Calculated properties

ordered Ge0.5Si0.5O2 in No. 216 was studied in DFT (PBEsol), where its theoretical VBM–CBM gap equals 4.24 eV.